Crystal	Symmetry	Case	Method	Remark	Result
amorphous Ga-Zn oxide (Ga:Zn = 1:2)	-	O atom (of a hydroxyl; neighbours Ga at 2.04 Å (which has 5 O), Zn at 2.08 Å (4 O); H at 0.979 Å; 0.98 Å from the defect) at interstitial H (charge +1; as a hydroxyl; nearest metals Ga at 2.4 Å, Zn at 2.5 Å, Zn at 2.6 Å, Zn at 2.8 Å and Ga at 2.9 Å), 1 eV broadening, energy scale calibrated to ZnO's measured peak	r2SCAN with a full core hole	not checked against measurements; a learned potential made the glass; includes a lasting rearrangement of the glass	absolute height of the 1st of 2 peaks in the oxygen K-edge absorption spectrum 1.03 Mb; absolute height of the 2nd of 2 peaks in the oxygen K-edge absorption spectrum 1.12 Mb
4H-CSi	-	silicon–silicon complex (Si<sub>C</sub>–Si<sub>C</sub>), 4H polytype, charge +1, spin 1/2, on the hexagonal site of C and the hexagonal site of C, about Cs symmetry, nucleus: Si with 4 C at 1.86 to 1.89 Å, 3.75 Å from the atom with the most spin, mean of 2 alike	r2SCAN on HSE06 geometries	the isotropic part lacks core polarization	A<sub>iso</sub>(²⁹Si) -3.26 MHz; silicon-29 dipolar hyperfine coupling constant (A∥ − A<sub>iso</sub>)/2 -0.73 MHz
GaN(10-10), with one OH on each top Ga and one H on each top N	-	etch step *NH + HI(g) → I (on 1 Ga) + *NH-H (HI splitting its H-I bond), 0.99 nm² cell	RPBE//r2SCAN+rVV10	not checked against measurements	energy of reaction (infinitely separated reactants to product) 1.75 eV
3C-GaP	-	cadmium–cadmium complex (Cd<sub>Ga</sub>–Cd<sub>Ga</sub>), charge -1, spin 1/2, about C2v symmetry, nucleus: Ga with 4 P at 2.33 to 2.37 Å, 4.48 Å from the atom with the most spin, mean of 4 alike	PBEsol on HSE06 geometries	the isotropic part lacks core polarization	gallium-69 contact hyperfine constant -13.5 MHz; anisotropic part (A∥ − a<sub>iso</sub>)/2 of the ⁶⁹Ga hyperfine interaction -0.50 MHz
dicobalt hexacarbonyl tert-butylacetylene adsorbed on bare β-Si3N4(0001)	-	coverage 0.67 per nm², reacted: split into Co2C12H9O6 (on N and Si) and H (on N), 1 C-H bond opened	ωB97M-V//r2SCAN+rVV10	not checked against measurements; the surface is metastable, as it has a lower form; other products may be lower	adsorption energy of the reacted state relative to the gas-phase molecule (negative if exothermic) -7.28 eV
initially bare Al(111), then modified (added Cl: 3.6 per nm²)	-	recoil ejection of AlCl from the surface, kick along the outward normal to the group fragment of 1 Al and 1 Cl as a whole with ligands that it shared with its neighbours, which has 8 Al-Al and 1 Cl-Al bonds to the surface and whose Al lies 3.55 Å below the highest atom, 0.83 nm² cell at 0 K, one trajectory after a recoil of 4.001 eV	r2SCAN molecular dynamics	-	greatest force pulling the fragment of 1 Al and 1 Cl back 1.58 eV/Å; rise of the fragment of 1 Al and 1 Cl at the greatest force 1.37 Å; angle of its flight from the normal (as the fragment of 1 Al and 1 Cl comes clear) 27 degrees; kinetic energy of its lateral motion (as the fragment of 1 Al and 1 Cl comes clear) 0.11 eV; kinetic energy of its rotation and vibration (as the fragment of 1 Al and 1 Cl comes clear) 0.34 eV; kinetic energy of the slab (as the fragment of 1 Al and 1 Cl comes clear) 0.32 eV
Ru(0001), with a quarter layer of O in hcp hollows (2×2)	-	surface Ru atom (bonded to H and 9 Ru; 1.2 Å below the adsorbate-free surface's top heavy atom) beside intact adsorbed 2,2,6,6-tetramethyl-3,5-heptanedione (enol), coverage 0.57 per nm²	r2SCAN ΔSCF on r2SCAN+rVV10 geometries	its lab check passed, but had no case like this	binding energy of the Ru 3d5/2 photoemission line (zero at the Fermi level, calibrated using one measured line) 279.52 eV; Ru 3d5/2 chemical shift referenced to the substrate's own Ru 3d5/2 line -0.48 eV; Ru 3d5/2 CLS in the initial-state approximation, relative to the substrate peak -0.43 eV; final-state term of ΔE<sub>B</sub>(Ru 3d5/2) relative to the substrate peak -0.05 eV
TiN	Fm-3m	free-standing 5.08 nm thick (100) film, 24 atomic layers	RPBE on rescaled r2SCAN geometries	not checked against measurements	energy ΔE above the bulk crystalline phase (T = 0 K) 0.024 eV/atom; excess energy per unit nominal surface area at 0 K 1.01 J/m^2
pristine p(2×2)-reconstructed Ge(100) with buckled dimers	-	C atom (bonded to 3 H and C; one of 2 alike) of intact adsorbed AlMe2(OiPr), coverage 0.78 per nm²	r2SCAN ΔSCF on r2SCAN+rVV10 geometries	not checked against measurements	C 1s ΔBE relative to C bound to 3 H and C in gas-phase DMAI -0.84 eV; initial-state part of the C 1s shift (relative to C bonded to 3 H and C in gaseous AlMe2(OiPr)) 0.79 eV; C 1s final-state (relaxation) shift relative to C bonded to 3 H and C in gas-phase DMAI -1.63 eV
NNb<sub>2</sub>	P-31m, trigonal	V_N–O complex, the lowest of the inequivalent N sites, O next to 6 Nb, including the vacancy's formation, O taken from H2O with release of H2, removed N referred to the pure element	PBEsol on rescaled r2SCAN geometries	not checked against measurements	solution energy E<sub>sol</sub> excluding zero-point energy 2.09 eV; heat of solution with the ZPE correction calculated in r2SCAN 1.87 eV
the aqueous cleavage of the Si-O bond of Si(OH)F2-OH by F⁻	-	3 further explicit waters, etchant at 1 mol/L, associative path	LC-ωPBE-D3(BJ)/SMD//B3LYP-D4	this method missed its lab check	Gibbs free energy change from the separated reactants to the second intermediate, an adduct, at 25 °C 73.2 kJ mol⁻¹; free energy of the product complex with respect to the isolated reactants at 25 °C 25.4 kJ mol⁻¹
Ag_6 on a bare (110)-oriented rutile TiO<sub>2</sub> substrate	-	lowest form found, unreacted with the surface	GGA-PBEsol	the same calculation in r2SCAN+rVV10 missed its lab check; depends on the slab's thickness	energy gain per atom on clustering of isolated adatoms (positive if clustering is favourable) 1.08 eV; energy cost of splitting off one atom as an isolated adatom 1.16 eV; formation energy per atom with respect to bulk metal 1.07 eV; binding energy per atom relative to free atoms (positive = bound) 2.02 eV; energy to split into supported clusters of 4 and 2 atoms 1.41 eV; energy to split into supported clusters of 3 and 3 atoms 0.78 eV
AsB	F-43m, cubic	C replacing As at the coherent twin interface with (111) twin plane, a rotation twin, charge -1, relative to its site in the bulk on the polar fault's lower-energy side	PBEsol on rescaled r2SCAN geometries (VASP)	not checked against measurements; uncertain by about 0.005 eV from the potential step across the fault	segregation energy in a hexagonally stacked layer 1.1 Å from the fault centre towards the cation face 0.097 eV; E<sub>site</sub> (cubic stacking, 1.7 Å from the fault midplane toward the anion face) 0.032 eV; E<sub>site</sub> at d = 3.8 Å from the fault center (cation-face side, cubic layer) 0.015 eV
lone Cu adatom on biaxially stretched single-layer WS<sub>2</sub> (1.5% tensile strain)	-	-	r2SCAN+rVV10	this method missed its lab check on barriers	minimum activation energy for surface diffusion by hopping 0.263 eV
underdense amorphous InGaZnO<sub>4</sub> of density 5.53 g/cm³	-	In atom (bonded to 4 O; to 6 O without the defect; 2.31 Å from the defect) at an O vacancy with one H 3.2 Å away (charge -1; as H on metal; the missing O was bonded to 3 In and 1 Ga; the metals nearest to the vacant site are Zn at 1.4 Å, In at 1.8 Å, In at 2.3 Å, Ga at 3.0 Å and Ga at 3.5 Å)	r²SCAN	such values missed their lab check, which had only other elements; a learned potential made the glass; metals trap two of the electrons, and in HSE06 such forms are almost never as stable as charge +1; includes a lasting rearrangement of the glass	¹¹⁵In nuclear quadrupole coupling constant (C_Q) -175 MHz; η<sub>Q</sub> 0.45
Si-I	-	substitutional chlorine (Cl<sub>Si</sub>), charge 0, spin 1/2, about C1 symmetry, nucleus: Si with 3 Si at 2.30 to 2.31 Å, 4.35 Å from the atom with the most spin	DD-PBE0 on HSE06 geometries	may be spin-contaminated	atomic spin population (Voronoi partitioning) 0.338 electrons
wurtzite AlN	-	hafnium–hafnium complex (Hf<sub>Al</sub>–Hf<sub>Al</sub>), charge -1, spin 1/2, about Cs symmetry, nucleus: Al with 4 N at 1.85 to 1.91 Å, 3.34 Å from the atom with the most spin, mean of 2 alike	r2SCAN on HSE06 geometries	-	atomic spin population (Voronoi partitioning) 0.003 electrons
adsorbed In cluster of size n = 3 on Ir(111)	-	lowest form found, unreacted with the surface	GGA-PBEsol	the same calculation in r2SCAN+rVV10 missed its lab check	energy gain per atom on clustering of isolated adatoms (positive if clustering is favourable) 0.08 eV; energy cost of splitting off one atom as an isolated adatom 0.18 eV; binding energy per atom relative to free atoms (positive = bound) 3.67 eV
α-Al<sub>2</sub>O<sub>3</sub>	R-3c, rhombohedral	platinum-on-aluminum substitution (Pt<sub>Al</sub>), charge -1, spin 1, about C3 symmetry, nucleus: O with 3 Al at 1.79 to 1.92 Å and 1 Pt at 2.09 Å, 2.09 Å from the atom with the most spin, mean of 3 alike	PBEsol on HSE06 geometries	-	isotropic hyperfine interaction with the oxygen-17 nucleus -30.2 MHz; anisotropic ¹⁷O hyperfine coupling constant b (A∥ = a + 2b) -8.94 MHz; ¹⁷O NQCC 2.38 MHz; atomic spin population (Voronoi partitioning) 0.107 electrons
baddeleyite-type HfO<sub>2</sub>	-	lithium–yttrium complex (Li<sub>i</sub>–Y<sub>Hf</sub>), charge 0, atom: Li with 5 O at 1.82 to 2.15 Å and 3 Hf at 2.43 to 2.85 Å, part of the defect	r²SCAN	-	ground-state Bader charge of Li 0.82 e
a free-standing (100) film of 8 cation layers cut from tetragonal (P42/nmc) Hf0.5Zr0.5O2	-	indexed on a 3.6 × 3.6 × 5.2 Å cell, Hf and Zr in alternate planes, with 1 H2O taken up on each face per 37 Å² cell	r2SCAN+rVV10	not checked against measurements; it may have no barrier to the lower form; only metastable	mean cation Bader charge Q<sub>B</sub> in cation layer 1 from the surface, averaged over the upper and lower faces 2.63 e; mean cation Bader charge Q<sub>B</sub> in cation layer 2 from the surface, averaged over the upper and lower faces 2.68 e; mean cation Bader charge Q<sub>B</sub> in cation layer 3 from the surface, averaged over the upper and lower faces 2.67 e; mean cation Bader charge Q<sub>B</sub> in cation layer 4 from the surface, averaged over the upper and lower faces 2.68 e
amorphous In-Zn-O with In:Zn = 2:1	-	In atom (bonded to 5 O; 3.94 Å from the defect) at interstitial H (charge +1; as a hydroxyl; nearest metals In at 2.6 Å, In at 2.6 Å, In at 2.9 Å, In at 3.4 Å and In at 3.5 Å)	r²SCAN	not checked against measurements; a learned potential made the glass; without the cell's charged background, about 0.2 eV higher per unit of positive charge; with the core hole its sign may differ	In 1s binding energy shift in the initial-state approximation, relative to the In mean in the pristine film -0.30 eV; initial-state contribution to the In 1s binding energy shift, referenced to the same atom with no defect present -0.02 eV
CdI2-type HfS<sub>2</sub>	-	gold-on-hafnium substitution (Au<sub>Hf</sub>)	r2SCAN+rVV10 with HSE06 band edges	spin-orbit coupling matters here, and is left out; a charge may not be stable; less sure for a partly filled d or f shell; a lower state may be missing	ε(1-/3-) − E<sub>v</sub> 1.49 eV; E<sub>c</sub> − ε(1-/3-) 0.36 eV
amorphous In-Ga-Zn oxide (In:Ga:Zn = 2:3:1)	-	Ga atom (bonded to 4 O; 3.85 Å from the defect) at an O vacancy with one H 2.5 Å away (charge -1; as H on metal; the missing O was bonded to 2 Ga and 1 Zn; the metals nearest to the vacant site are Ga at 1.4 Å, Zn at 1.6 Å, Ga at 2.9 Å, Ga at 3.4 Å and Zn at 3.4 Å)	HSE06 on r2SCAN geometries	such values missed their lab check; a learned potential made the glass; metals trap two of the electrons, and in HSE06 such forms are almost never as stable as charge +1	C_Q (e²qQ/h) of ⁷¹Ga 19.5 MHz
amorphous In-Ga-O with In:Ga = 1:1	-	O atom (bonded to 2 In and 2 Ga; to 2 In and 1 Ga without the defect; 3.67 Å from the defect) at interstitial H (charge -1; as H on metal; nearest metals In at 1.8 Å, In at 2.2 Å, In at 2.5 Å, Ga at 3.0 Å and Ga at 3.2 Å)	HSE06 on r2SCAN geometries	such values missed their lab check; a learned potential made the glass; usually not the lowest form at this charge	¹⁷O quadrupolar coupling constant C_Q 3.22 MHz
amorphous In-Ga-Zn-O (In:Ga:Zn = 3:1:2)	-	H atom (neighbours Ga at 1.71 Å (which has 4 O), In at 1.97 Å (5 O); nearest O at 2.44 and 2.53 Å) at an O vacancy holding one H (charge +1; as H on metal; the missing O was bonded to 3 In and 1 Ga; nearest metals Ga at 1.9 Å, In at 2.2 Å, In at 2.3 Å, In at 2.7 Å and Zn at 3.0 Å)	LAK on r2SCAN geometries	such values missed their lab check, which had only other elements; a learned potential made the glass; the sign means little, as η is near 1	C_Q (e²qQ/h) of ²H -0.040 MHz; η<sub>Q</sub> 0.96
amorphous Ga2O3	-	reaction Ga-O + HCl → Ga-Cl + H-O of one molecule with one Ga-O bond, mean over 3 typical bonds	rev-vdW-DF2 on r2SCAN+rVV10 geometries	the same calculation in r2SCAN+rVV10 missed its lab check on reaction energies; a learned potential made the glass; the search is unsure in glasses with a metal; at some sites the attacked bond doesn't fully break; at some sites it includes a lasting rearrangement of the glass	net reaction energy E<sub>rxn</sub> (reference: molecule in vacuum and empty glass matrix, negative values favorable) 0.89 eV
In-for-W substitution in amorphous W<sub>4</sub>N	-	mean over sites	RPBE on r2SCAN geometries	not checked against measurements; a learned potential made the glass; only 2 sites gave a value; sites were chosen for an easy hop of the host's atom	vacancy binding energy, E<sub>b</sub>, with a neighbouring W vacancy (positive if attractive) 0.88 eV
amorphous Ga-Zn-O with Ga:Zn = 5:1	-	O atom (bonded to 3 Ga; 3.12 Å from the defect) at an O vacancy (charge +2; the missing O was bonded to 3 Ga; nearest metals Ga at 2.2 Å, Ga at 2.3 Å, Ga at 2.4 Å, Ga at 2.9 Å and Ga at 3.3 Å)	r²SCAN	such values missed their lab check; a learned potential made the glass	¹⁷O quadrupolar coupling constant C_Q 5.35 MHz; η<sub>Q</sub> 0.47
tin-doped ZrO<sub>2</sub> in the polar Pca2_1 phase, Sn on 6.25% of cation sites	-	(111) film at -2% biaxial strain, one quasi-random Zr30Sn2O64 cell, single domain, axis 1 the long one and 3 along the polarization as counted from fluorite	r2SCAN+rVV10	not checked against measurements	second-order elastic constant C11 413 GPa; second-order elastic constant C22 395 GPa; second-order elastic constant C33 366 GPa; second-order elastic constant C23 129 GPa; second-order elastic constant C13 124 GPa; second-order elastic constant C12 172 GPa
wurtzite OZn	-	vacancy–sodium complex (V<sub>O</sub>–Na<sub>Zn</sub>), net spin 0 μB at charge +1 and 1 μB at charge 0	r2SCAN + one-dimensional multiphonon theory with HSE06 coupling	one charge is never the lowest (negative U); one charge would lose its carrier to a band; other routes probably dominate; such values missed their lab check badly, and real capture can be far faster	direct MPE electron capture cross section at 300 K (initial charge +1) 1e-17 cm²
regular Si-O bond near the HfSiO<sub>4</sub>/Si(001) interface	-	0.1 Å into the Si from interface 1, the upper (001) face of Si against HfSiO4, total charge 0, reaction: among the atoms of Si-O + H2O, a step that breaks O-H and forms Si-O and O-H	HSE	one path at one site in one model; not checked against measurements	IS energy referenced to the separated reactants, neutral site and gas-phase H<sub>2</sub>O 0.02 eV; energy of the final state with respect to the neutral site plus free H<sub>2</sub>O 1.16 eV